{"compound": "*BHCl₂ → *BCl₂ + *H over Rh(100)", "method": "harmonic transition-state theory on optB88-vdW//rev-vdW-DF2", "remark": "the same calculation in rev-vdW-DF2 missed its lab check on barriers; the saddle is mainly another motion than the bond's breaking; further bonds break past the saddle", "log10 kf(200 °C) in s⁻¹": 12.7, "log10 kf(300 °C) in s⁻¹": 12.7, "log10 kf(400 °C) in s⁻¹": 12.7, "log10 of the site-normalized backward rate constant in s⁻¹ at unit coverages, 300 °C": 9.8, "log10 of the reactive sticking coefficient at 300 °C": 0.0}
{"compound": "the reaction (CH3)3CNH2* → CH3C(CH2)(CH3)NH2* + H* on Ir(111) precovered with 2.5 Me-amd per nm²", "system": "1.61 nm² cell, Me-amd: N,N'-dimethylacetamidinate", "method": "harmonic transition-state theory on r2SCAN+rVV10//rev-vdW-DF2", "remark": "the same calculation in rev-vdW-DF2 missed its lab check on clean surfaces' barriers; may be too fast, as any rise to the separated fragments isn't counted", "log10 kf(200 °C) in s⁻¹": 6.2, "log10 kf(300 °C) in s⁻¹": 7.3, "log10 kf(400 °C) in s⁻¹": 8.1}